formula	symmetry	functional	remark	largest spin moment on one atom [μB]
MgMn2Cl6	C2/m	HISS	not the ground state	4.643